## silylated α-cristobalite SiO2(101) (OSiMe3 coverage 2.4 nm⁻², OH coverage 2.4 nm⁻²), band of the antisymmetric Si-C stretch of CH3 bonded to Si (mixed with the rock of CH3 bonded to Si; motion of the slab's own bonds; one mode per cell) at the reacting site before the step O-H* + HfCl4 → O-HfCl3* + HCl, 1.6 nm² cell
PBEsol results
remark: such values missed their lab check in r2SCAN+rVV10; one of several forms of this termination; less sure, as it couples to atoms that were held
harmonic wavenumber: 777 cm-1